Simulation summary

zircon-type HfSiO4, P_Si-P_Si pair, charge +1, spin 1/2, about C1 symmetry, nucleus: Si with 4 O at 1.62 to 1.63 Å, 5.51 Å from the atom with the most spin
functional: PBEsol on HSE06 geometries
remark: this charge is never the stable one; the isotropic part lacks core polarization
²⁹Si isotropic hyperfine coupling constant: -2.39 MHz
²⁹Si dipolar hyperfine coupling T (A∥ = a_iso + 2T): -0.22 MHz

β-Si3N4, Al_Si-Al_Si pair, charge -1, spin 1/2, about Cs symmetry, nucleus: Si with 4 N at 1.69 to 1.75 Å, 4.4 Å from the atom with the most spin, mean of 2 alike
functional: DD-PBE0 on HSE06 geometries
remark: the isotropic part lacks core polarization
²⁹Si isotropic hyperfine coupling constant: 0.80 MHz
²⁹Si dipolar hyperfine coupling T (A∥ = a_iso + 2T): -0.15 MHz

Si-I, Al_Si-Te_Si pair, charge 0, spin 1/2, about C3v symmetry, nucleus: Si with 4 Si at 2.35 to 2.36 Å, 3.64 Å from the atom with the most spin, mean of 6 alike
functional: DD-PBE0 on HSE06 geometries
remark: the cell is far too small for this state; the isotropic part lacks core polarization
²⁹Si isotropic hyperfine coupling constant: -10.3 MHz
²⁹Si dipolar hyperfine coupling T (A∥ = a_iso + 2T): -0.46 MHz

zinc blende Si0.5Ge0.5, P_Ge-O_i pair, an ordered alloy, charge 0, spin 1/2, about Cs symmetry, nucleus: Si with 4 Ge at 2.40 to 2.41 Å, 5.94 Å from the atom with the most spin, mean of 2 alike
functional: r2SCAN on HSE06 geometries
remark: this charge is never the stable one; probably depends on the cell's size; sensitive to the k-mesh; the isotropic part lacks core polarization
²⁹Si isotropic hyperfine coupling constant: -21.7 MHz
²⁹Si dipolar hyperfine coupling T (A∥ = a_iso + 2T): -1.06 MHz

4H-SiC (P63mc), B on C's site next to Ge on Si's site, 4H polytype, charge +1, spin 1, on the hexagonal site of Si and the quasi-cubic site of C, about C1 symmetry, nucleus: Si with 3 C at 1.88 to 1.89 Å and 1 B at 1.93 Å, 1.93 Å from the atom with the most spin
functional: DD-PBE0 on HSE06 geometries
remark: the ground state is unsure; the isotropic part lacks core polarization
²⁹Si isotropic hyperfine coupling constant: 15.4 MHz
²⁹Si dipolar hyperfine coupling T (A∥ = a_iso + 2T): 0.34 MHz

sinoite (Si2N2O), B_Si-B_Si pair, charge -1, spin 1/2, about C1 symmetry, nucleus: Si with 1 O at 1.62 Å and 3 N at 1.71 to 1.79 Å, 1.79 Å from the atom with the most spin
functional: HSE06 hybrid DFT
remark: the isotropic part lacks core polarization
²⁹Si isotropic hyperfine coupling constant: 33.3 MHz
²⁹Si dipolar hyperfine coupling T (A∥ = a_iso + 2T): -0.55 MHz

ZrSiO4 (I41/amd), La on Zr's site next to N on O's site, charge 0, spin 1, about Cs symmetry, nucleus: Si with 3 O at 1.58 to 1.60 Å and 1 N at 1.79 Å, 1.79 Å from the atom with the most spin
functional: PBEsol on HSE06 geometries
remark: the ground state is unsure; the isotropic part lacks core polarization
²⁹Si isotropic hyperfine coupling constant: 22.9 MHz
²⁹Si dipolar hyperfine coupling T (A∥ = a_iso + 2T): -0.34 MHz

low quartz (SiO2), F_O-Hf_Si pair, charge 0, spin 1/2, about C1 symmetry, nucleus: Si with 3 O at 1.61 to 1.62 Å, with the most spin
functional: DD-PBE0 on HSE06 geometries
remark: this charge is never the stable one; the isotropic part lacks core polarization
²⁹Si isotropic hyperfine coupling constant: -742 MHz
²⁹Si dipolar hyperfine coupling T (A∥ = a_iso + 2T): -43.9 MHz

rutile GeO2, Si_Ge-Va_Ge pair, charge -3, spin 1/2, about C1 symmetry, nucleus: Si with 6 O at 1.76 to 1.81 Å, part of the defect, 1.8 Å from the atom with the most spin
functional: PBEsol on HSE06 geometries
remark: the isotropic part lacks core polarization
²⁹Si isotropic hyperfine coupling constant: 20.3 MHz
²⁹Si dipolar hyperfine coupling T (A∥ = a_iso + 2T): -0.54 MHz